LiNbO3-type MgSnO3 by GGA-PBEsol → energy measured from that of the R-3 ordering with an unlike-pair fraction of 25% 0.095 meV atom⁻¹